With ωB97M-V/SMD//B3LYP-D4, we obtain for the second transition state in the aqueous cleavage of the Si-O bond of Si(OH)3-OSi(OH)3 (a cluster model of SiO2) by water (no further explicit waters, etchant at 1 mol/L, associative path; at this point: Si-O breaks and H transfer) a Wiberg bond order between the central Si and the leaving O of 0.22, a partial charge on the central Si from IAO population analysis of 1.92 e and an IAO atomic charge on the departing O atom of -1.09 e.

Calculations on the first TS of the aqueous Si(OH)2F-OSi(OH)3 + HCl reaction (Si-O bond breaking, cluster model of SiO2) (3 further explicit waters, etchant at 1 mol/L, its parts already together, associative path; at this point: Si-Cl forms and H transfer) with ωB97M-V/SMD//B3LYP-D4 yield a Wiberg bond order between the central Si and the leaving O of 0.46, a partial charge on the central Si from IAO population analysis of 1.83 e, an IAO atomic charge on the departing O atom of -0.90 e and a Wiberg index of the developing Si···Cl bond of 0.57.

With ωB97M-V/SMD//B3LYP-D4, we obtain for the first transition state in the aqueous cleavage of the Si-O bond of Si(OSiH3)2F-OSiH3 (a cluster model of SiO2) by H2O2 (keeping its O-O bond) (3 further explicit waters, etchant at 1 mol/L, associative path; at this point: Si-O forms and H transfer) a Wiberg bond order between the central Si and the leaving O of 0.72, a partial charge on the central Si from IAO population analysis of 1.91 e, an IAO atomic charge on the departing O atom of -1.01 e and a Wiberg index of the developing Si···O bond of 0.37.

Calculations on the intermediate in the aqueous cleavage of the Si-O bond of SiH3-OSiH3 (a cluster model of hydrogen silsesquioxane) by water (3 further explicit waters, in pure water, associative path; at this point: adduct) with ωB97M-V/SMD//B3LYP-D4 yield a Wiberg bond order between the central Si and the leaving O of 0.44, a partial charge on the central Si from IAO population analysis of 1.00 e and an IAO atomic charge on the departing O atom of -1.03 e.

With ωB97M-V/SMD//B3LYP-D4, we obtain for the third intermediate in the aqueous cleavage of the Si-O bond of Si(OH)2F-OSi(OH)3 (a cluster model of SiO2) by acid hydrolysis with H3O⁺ (3 further explicit waters, etchant at 1 mol/L, associative path; at this point: adduct) a Wiberg bond order between the central Si and the leaving O of 0.36, a partial charge on the central Si from IAO population analysis of 1.94 e and an IAO atomic charge on the departing O atom of -0.87 e.

Calculations on the first intermediate species in the splitting of the Si–O linkage of Si(OH)3–OSi(OH)3 (a molecular cluster model of SiO2) by H3PO4 attack in water (3 further explicit waters, etchant at 1 mol/L, associative path; at this point: adduct) with ωB97M-V/SMD//B3LYP-D4 yield a Wiberg bond order between the central Si and the leaving O of 0.66, a partial charge on the central Si from IAO population analysis of 1.88 e and an IAO atomic charge on the departing O atom of -1.02 e.

With ωB97M-V/SMD//B3LYP-D4, we obtain for the second transition state in the aqueous cleavage of the Si-O bond of Si(CH3)3-OSi(OH)3 (a cluster model of a silylated oxide or low-k film) by F⁻ (3 further explicit waters, etchant at 1 mol/L, associative path; at this point: Si-O breaks) a Wiberg bond order between the central Si and the leaving O of 0.23, a partial charge on the central Si from IAO population analysis of 1.59 e and an IAO atomic charge on the departing O atom of -1.03 e.

With ωB97M-V/SMD//B3LYP-D4, we obtain for the first intermediate species in the splitting of the Si–O linkage of Si(OSiH3)F2–OSiH3 (a molecular cluster model of SiO2) by H3PO4 attack in water (3 further explicit waters, etchant at 1 mol/L, associative path; at this point: adduct) a Wiberg bond order between the central Si and the leaving O of 0.66, a partial charge on the central Si from IAO population analysis of 1.96 e and an IAO atomic charge on the departing O atom of -0.99 e.

With ωB97M-V/SMD//B3LYP-D4, we obtain for the second transition state in the aqueous cleavage of the Si-O bond of Si(OSi(OH)3)2(OH)-OSi(OH)3 (a cluster model of SiO2) by water (3 further explicit waters, in pure water, associative path; at this point: Si-O breaks and H transfer) a Wiberg bond order between the central Si and the leaving O of 0.38, a partial charge on the central Si from IAO population analysis of 1.88 e and an IAO atomic charge on the departing O atom of -0.92 e.

Calculations on the third intermediate in the aqueous cleavage of the Si-O bond of Si(OH)3-OH by HF with HCl (3 further explicit waters, etchant at 1 mol/L, its parts already together, associative path; at this point: adduct) with ωB97M-V/SMD//B3LYP-D4 yield a Wiberg bond order between the central Si and the leaving O of 0.34, a partial charge on the central Si from IAO population analysis of 1.94 e, an IAO atomic charge on the departing O atom of -0.71 e and a Si–F Wiberg index for the newly created bond of 0.53.

Calculations on the first intermediate in the aqueous cleavage of the Si-O bond of SiF3-OSi(CH3)3 (a cluster model of a silylated oxide or low-k film) by water (helped by H3PO4) (3 further explicit waters, etchant at 1 mol/L, associative path; at this point: adduct) with ωB97M-V/SMD//B3LYP-D4 yield a Wiberg bond order between the central Si and the leaving O of 0.74, a partial charge on the central Si from IAO population analysis of 2.02 e and an IAO atomic charge on the departing O atom of -1.01 e.

With ωB97M-V/SMD//B3LYP-D4, we obtain for the second intermediate in the aqueous cleavage of the Si-O bond of Si(OH)2F-OSiH3 (a cluster model of SiO2) by NH3 (3 further explicit waters, etchant at 1 mol/L, associative path; at this point: adduct) a Wiberg bond order between the central Si and the leaving O of 0.59, a partial charge on the central Si from IAO population analysis of 1.85 e, an IAO atomic charge on the departing O atom of -1.04 e and a Si–N Wiberg index for the newly created bond of 0.45.

Calculations on the second intermediate in the aqueous cleavage of the Si-O bond of Si(OH)2F-OSi(OH)3 (a cluster model of SiO2) by water (3 further explicit waters, in pure water, associative path; at this point: adduct) with ωB97M-V/SMD//B3LYP-D4 yield a Wiberg bond order between the central Si and the leaving O of 0.56, a partial charge on the central Si from IAO population analysis of 1.92 e and an IAO atomic charge on the departing O atom of -1.04 e.

With ωB97M-V/SMD//B3LYP-D4, we obtain for the second intermediate in the aqueous cleavage of the Si-O bond of Si(OH)2F-OSiH3 (a cluster model of SiO2) by acid hydrolysis with H3O⁺ (4 further explicit waters, etchant at 1 mol/L, associative path; at this point: adduct) a Wiberg bond order between the central Si and the leaving O of 0.68, a partial charge on the central Si from IAO population analysis of 1.93 e and an IAO atomic charge on the departing O atom of -1.03 e.

Calculations on water-solvated SiF3-OSi(OH)3 (before any attack on the bond shown by the dash) with ωB97M-V/SMD//B3LYP-D4 yield a Wiberg bond order between the central Si and the leaving O of 0.79, a partial charge on the central Si from IAO population analysis of 2.16 e, an IAO atomic charge on the departing O atom of -1.03 e, an E(HOMO) of -11.769 eV and a lowest unoccupied MO energy (orbital may be spatially diffuse) of 0.443 eV.

With ωB97M-V/SMD//B3LYP-D4, we obtain for the third transition state in the aqueous cleavage of the Si-O bond of Si(OH)3-OHf(OH)3 (a cluster model of a silicate of Hf) by HF with H3O⁺ (3 further explicit waters, etchant at 1 mol/L, its parts already together, associative path; at this point: Si-O breaks) a Wiberg bond order between the central Si and the leaving O of 0.20, a partial charge on the central Si from IAO population analysis of 1.96 e and an IAO atomic charge on the departing O atom of -0.82 e.